Computed values

DFT (PBEsol) predicts that LaAuAl (Imm2) (compare: elements) has a band gap calculated with the PBEsol functional of 0.00 eV. DFT (PBEsol) predicts that Tl4Au5Te4 (C2/m) has a crystal density of 10.50 g cm⁻³ and a DOS(E_F) of 0.20 per eV per atom. PBE+U predicts that CsNiO2 (I-42d) has a crystal density of 5.08 g cm⁻³. PBEsol+DMFT at 600 K with a fixed double counting, paramagnetic gives TaMnB (P-62m) (double counting: fixed, kelvin: 600) a DMFT-calculated electronic gap of the paramagnet of 0.0 eV, a DMFT quasiparticle mass enhancement m*/m_b of 1.3, a DMFT Sommerfeld coefficient C_el/T per formula unit of 3.3 mJ/(mol K²), a DMFT long-time local moment along one axis in the paramagnetic state, maximum over sites of 0.2 μB and a largest instantaneous local magnetic moment along one axis from DMFT of 1.84 μB. HSE06 with spin-orbit coupling gives BiB2O3F3 (P1) a theoretical energy gap of 5.42 eV. DFT (r2SCAN) gives tetragonal inverse spinel magnesium orthostannate a ΔE_f of -2.51 eV atom⁻¹. PBEsol+DMFT at 600 K with a fixed double counting gives Co5Pd4H (I4/mmm) (double counting: fixed, kelvin: 600) a smaller of the magnetic-ion shares of the valence and conduction band edge states in DMFT, taken as 0 when no gap exists or a wide band sets it of 0.0 % and a mean long-time local moment on cobalt in dynamical mean-field theory of 1.5 μB. DFT (r2SCAN) predicts that RuAs2Te (P-1) has a volume of 21.3 Å³/atom. hybrid DFT (HSE06) gives RbMgBr3 (P63/mmc) a theoretical energy gap of 5.23 eV. r2SCAN+U predicts that CuNiF6 (P21/c) has a volume of 11.1 Å³/atom. DFT (r2SCAN) predicts that LaThPS3 (Pc) has a total magnetic moment per atom of 0.00 Bohr magnetons per atom. DFT (r2SCAN) predicts that Rb2Cu2Hf5Te10 (C2/m) (non-spin-polarized) has a volume of 35.2 Å³/atom. DFT (PBE) gives MgRu2Si2 (I4/mmm) a volume of 15.9 Å³/atom. DFT (r2SCAN) predicts that MgAuGa (Pnma) has a total magnetic moment per atom of 0.00 Bohr magnetons per atom. r2SCAN+rVV10 gives Th2UPdPt6 (I4/mmm) a highest magnetic moment on any atom of 1.81 μB, a magnetic polarization J of 0.00 T, an abs((N_↑ − N_↓)/(N_↑ + N_↓)) at E_F of 0.0 % and a lowest energy among non-FM spin configurations, referenced to FM of -47 meV per magnetic atom. DFT (PBE) predicts that Dy2AlGe2 (P4/mbm) (remark: 4f moments left out) has a total magnetic moment per atom of 0.00 Bohr magnetons per atom. DFT (PBE) predicts that SrMg3Pt3Sn2 (Cmcm) has a crystal density of 7.92 g cm⁻³, a ΔE vs. competing phases of 108 meV per atom, a cohesion energy of 3.85 eV atom⁻¹ and a DOS(E_F) of 0.43 per eV per atom. Slack's formula on r2SCAN's elastic constants gives Ba2Cu2ThS5 (C2/m) a lattice thermal conductivity at 300 K from the Slack model of 4.0 W/(m·K). DFT (r2SCAN) predicts that Fe9Ir7 (Pm-3m) has a highest magnetic moment on any atom of 3.36 μB, a magnetic polarization J of 1.97 T, an abs((N_↑ − N_↓)/(N_↑ + N_↓)) at E_F of 73 % and a lowest energy among non-FM spin configurations, referenced to FM of 7 meV per magnetic atom. DFT (r2SCAN) gives LiCrSe2 (Pnma) a ΔE_f of -1.08 eV atom⁻¹. DFT (r2SCAN) predicts that Rb3RhO4 (I4/mmm) has a total magnetic moment per atom of 0.50 Bohr magnetons per atom. hybrid DFT (HSE06) predicts that CsPbBr3 (cesium lead bromide) (P63/mmc) has a theoretical energy gap of 3.05 eV. r2SCAN+rVV10 predicts that TaVO3(OH) (P21) has a highest magnetic moment on any atom of 2.04 μB, a magnetic polarization J of 0.00 T and a lowest energy among non-FM spin configurations, referenced to FM of -9 meV per magnetic atom. DFT (r2SCAN) predicts that ScHfSi2 (Amm2) has a volume of 17.4 Å³/atom.